Ca+Nb co-substituted HfO2 with the tetragonal P42/nmc structure (cation-site fractions: 6.25% Ca, 12.5% Nb), zero stress, one Hf26Nb4Ca2O64 special quasirandom structure (SQS) / r2SCAN+rVV10 (remark: the tetragonal cell is distorted, and is tetragonal only on average) / average Bader charge of Nb 2.86 e / average Bader charge of Hf 2.74 e / average Bader charge of Ca 1.59 e / average Bader charge of O -1.34 e